MgTiPt2 (Pmmn, orthorhombic) | DFT (r2SCAN) | crystal density 12.40 g/cm3 | energy above the lowest-energy combination of other phases 32 meV per atom | energy of cohesion 5.38 eV/atom | DOS(E_F) 0.43 per eV per atom
CsHf2N3 (P6_3/mmc, hexagonal) | DFT (r2SCAN) | crystal density 9.65 g/cm3 | energy above the lowest-energy combination of other phases 3 meV per atom | energy of cohesion 6.10 eV/atom
Ta4RePt2 (I4/mmm, tetragonal) | DFT-PBEsol | crystal density 18.70 g/cm3 | energy above the lowest-energy combination of other phases 59 meV per atom | DOS(E_F) 0.47 per eV per atom
Zn2ScAlO5 (P63/mmc) | DFT (r2SCAN) | crystal density 4.73 g/cm3 | energy above the lowest-energy combination of other phases 45 meV per atom | energy of cohesion 5.45 eV/atom
Zr2Ni12P7 (P-6, hexagonal) | DFT (r2SCAN) | crystal density 7.42 g/cm3 | energy above the lowest-energy combination of other phases 1 meV per atom | energy of cohesion 5.11 eV/atom | DOS(E_F) 0.35 per eV per atom
Sc2VTe3 (P63/mcm) | r2SCAN+rVV10 | crystal density 5.90 g/cm3 | energy above the lowest-energy combination of other phases 112 meV per atom | energy of cohesion 4.57 eV/atom | DOS(E_F) 0.59 per eV per atom
Sr4ON2 (P2/m) | DFT (r2SCAN) | crystal density 4.30 g/cm3 | energy above the lowest-energy combination of other phases 115 meV per atom | energy of cohesion 4.02 eV/atom | DOS(E_F) 0.25 per eV per atom
Pm2Zr2O7 (P21) | DFT (r2SCAN) | crystal density 6.43 g/cm3 | energy above the lowest-energy combination of other phases 17 meV per atom
Ti4CuAu3 (P4mm, tetragonal) | DFT (r2SCAN) | crystal density 10.84 g/cm3
Sn3Ge(HPO3)4 (P1, triclinic) | DFT (r2SCAN) | crystal density 3.21 g/cm3 | energy above the lowest-energy combination of other phases 36 meV per atom | energy of cohesion 4.54 eV/atom
Y3C2 (C2/m, monoclinic) | DFT (r2SCAN) | crystal density 4.70 g/cm3 | energy above the lowest-energy combination of other phases 37 meV per atom | energy of cohesion 5.91 eV/atom | DOS(E_F) 0.10 per eV per atom
Fe2Ga5Al (C2/m) | r2SCAN+rVV10 | crystal density 6.60 g/cm3 | energy above the lowest-energy combination of other phases 2 meV per atom | energy of cohesion 3.72 eV/atom
Ca8NbMo7O32 (P-4, tetragonal) | r2SCAN+U | crystal density 4.27 g/cm3 | energy above the lowest-energy combination of other phases 30 meV per atom | DOS(E_F) 0.21 per eV per atom
Be13Sb (Fm-3c, cubic) | DFT (r2SCAN) | crystal density 2.93 g/cm3 | energy above the lowest-energy combination of other phases 189 meV per atom | energy of cohesion 3.52 eV/atom | DOS(E_F) 0.15 per eV per atom [measured: density 3 g/cm³ (NaZn13 type, directly measured density)]
KCa3Dy2Ru6Si6 (P4mm, tetragonal) | DFT (r2SCAN) | crystal density 5.33 g/cm3 | energy above the lowest-energy combination of other phases 36 meV per atom | DOS(E_F) 0.55 per eV per atom
Ca3SiF10 (C2/m, monoclinic) | DFT (r2SCAN) | crystal density 2.70 g/cm3 | energy of cohesion 5.25 eV/atom
TlGaO2 (R32, rhombohedral) | DFT (r2SCAN) | crystal density 8.13 g/cm3 | energy above the lowest-energy combination of other phases -17 meV per atom | energy of cohesion 4.22 eV/atom
NaNb6Ge6Sb6 (I4/mmm, tetragonal) | r2SCAN+rVV10 | crystal density 7.69 g/cm3 | energy above the lowest-energy combination of other phases 43 meV per atom | energy of cohesion 4.74 eV/atom | DOS(E_F) 0.38 per eV per atom
Rb2Sc12Ge3S12 (C2/m, monoclinic) | DFT (r2SCAN) | crystal density 3.46 g/cm3 | energy above the lowest-energy combination of other phases 3 meV per atom | energy of cohesion 5.22 eV/atom | DOS(E_F) 0.14 per eV per atom
Ca2AlSbO6 (R-3, rhombohedral) | DFT (r2SCAN) | crystal density 4.88 g/cm3 | energy above the lowest-energy combination of other phases 13 meV per atom | energy of cohesion 5.52 eV/atom
KIr8Ga6Bi2 (P4/mmm, tetragonal) | DFT (r2SCAN) | crystal density 13.25 g/cm3 | energy above the lowest-energy combination of other phases 21 meV per atom | energy of cohesion 5.03 eV/atom | DOS(E_F) 0.21 per eV per atom
Mg8Rh5 (Fd-3m) | DFT (r2SCAN) | crystal density 5.46 g/cm3 | energy above the lowest-energy combination of other phases 110 meV per atom | energy of cohesion 3.48 eV/atom | DOS(E_F) 0.53 per eV per atom
Mo2Tc2C3 (P-6m2, hexagonal) | DFT (r2SCAN) | crystal density 9.34 g/cm3 | energy above the lowest-energy combination of other phases 22 meV per atom | DOS(E_F) 0.30 per eV per atom
SrHfF6 (Fm-3m, cubic) | DFT (r2SCAN) | crystal density 3.66 g/cm3 | energy above the lowest-energy combination of other phases 51 meV per atom | energy of cohesion 5.81 eV/atom